When CrFeF4 in C2/m, #12 is calculated with r2SCAN meta-GGA, the volume is 12 Å³/atom.
When a (0001)-oriented Al2Pt2LiNa surface in P-3m1, #164 is calculated with r²SCAN+rVV10, the surface energy is 0.8 J/m2.
We ran GGA-PBE on a +0.5% strained surface of HO–Si–S–Si(CH2)–OH dimers and found that its strain and crowding energy is 1.41 eV per dimer and its ionisation energy is 4.77 eV.
When a (1 1 0)-oriented L12 Zn3Nb surface is calculated with GGA-PBE, the surface energy is 2.0 J/m2.
When α-Al2ZnS4 is calculated with r2SCAN meta-GGA, the formation energy is -1.2 eV/atom.
When HfPb2O6 in P21/c, #14 is calculated with HSE06+D3, the computed least direct gap is 1.43 eV, the density is 9.95 g/cm³ and the energy above competing phases is 23 meV/atom.
We ran our DFT code (r²SCAN) on niobium-doped WSe2 with a dopant concentration of 10^20.65 cm⁻³, annealed at 600 °C after growth at 600 °C, an anion share of 0.6 and a hydrogen partial pressure of 10^−3.5 bar (remark: an upper limit) and found that its log10 of the compensating charge per cm³ is 12.
We ran HSE06 hybrid DFT on MgCa2Sb2 in Pnma, #62 and found that its computed least direct gap is 1.01 eV.
We ran GGA-PBE on RhAl (B2) at Al richness 0.8 and found that its mean work function is 4.36 eV and its spread of the work function is 299 meV.
When Al3Zr4 in P6/mmm, #191 is calculated with r2SCAN meta-GGA, the volume is 20 Å³/atom.
We ran PBE-D3(BJ) on SiO2 with the FER framework at 220 K and a pressure of 6 bar and found that its energy above the quartz form is 10.3 kJ/mol per T.
When AlBiO3 in R-3, #148 is calculated with HSE06 hybrid DFT, the computed least direct gap is 4.54 eV.
When SnGeS2 in P21/m is calculated with rev-vdW-DF2, the density is 4.71 g/cm³.
When BiY3O4Br4 in Pmm2, #25 is calculated with r2SCAN meta-GGA, the formation energy is -2.7 eV/atom.
When GaPt3Pd2 in C2/m, #12 is calculated with r2SCAN meta-GGA, the density is 16.05 g/cm³, the energy above competing phases is 47 meV/atom, the cohesive energy is 4.97 eV/atom and the states at Fermi level is 0.89 per eV per atom.
When Ga2Ir6B in Fm-3m, #225 is calculated with r2SCAN meta-GGA, the density is 17.58 g/cm³, the energy above competing phases is 96 meV/atom, the cohesive energy is 6.24 eV/atom and the states at Fermi level is 0.57 per eV per atom.
We ran r2SCAN meta-GGA on a (1 0 1)-oriented AuTh2 surface in I4/mcm, #140 and found that its surface energy is 1.2 J/m2.
We ran r2SCAN meta-GGA on Pb3GeO5 in P21 and found that its density is 8.29 g/cm³, its energy above competing phases is -3 meV/atom and its cohesive energy is 4.42 eV/atom.
We ran DD-r²SCANH with spin-orbit coupling on SiAs2O7 in P63/m, #176 and found that its computed band gap is 7.7 eV.
When Mg2Th in Fd-3m, #227 is calculated with GGA-PBE, the density is 5.95 g/cm³, the energy above competing phases is 10 meV/atom, the cohesive energy is 3.09 eV/atom and the states at Fermi level is 0.93 per eV per atom.
We ran embedded-cluster CASCI(3,5) on r²SCAN orbitals on Cr³⁺ in K2LiGaF6 at P = 7 GPa and found that its ²E level is 1.948 eV, its ⁴T2 absorption is 1.934 eV, its Stokes shift of ⁴T2 is 0.331 eV and its emission energy is 1.603 eV.
When 20 nm As-doped Si (4×10²⁰ cm⁻³) on In-doped Si (1×10¹⁸ cm⁻³) after annealing at 1150 °C for 0.6 s with 3 times the interstitial concentration is calculated with VASP (LDA), the drive-in is 11.4 nm, the sheet resistance is 262 Ω/sq, the slope at the junction is 1.30 nm/decade and the active dopant at the surface is 19.5 10¹⁹ cm⁻³.
We ran HSE06 hybrid DFT on AlCuSiTe4 in I-4, #82 and found that its computed least direct gap is 2.09 eV.
We ran r2SCAN meta-GGA on interstitial H in ReAlSi in P4/nmm and found that its binding energy of one added H atom is -1.60 eV, its volume that one added H atom takes up is 3.3 Å³ and its change of the cell's net moment with one H atom added is 0.00 μB.